{"compound": "gaseous H2", "system": "name: hydrogen", "method": "binary-encounter-Bethe (BEB) theory on Hartree-Fock orbitals with an ωB97M-V threshold", "remark": "not checked against measurements", "total electron-impact ionization cross section at 500 eV [Å²]": 0.380, "total electron-impact ionization cross section at 1000 eV [Å²]": 0.227}
{"compound": "gaseous MoF6", "system": "name: molybdenum hexafluoride", "method": "binary-encounter-Bethe (BEB) theory on Hartree-Fock orbitals with an ωB97M-V threshold", "remark": "not checked against measurements; Hartree-Fock's electronic state may differ from DFT's", "total electron-impact ionization cross section at 500 eV [Å²]": 5.68, "total electron-impact ionization cross section at 1000 eV [Å²]": 3.68}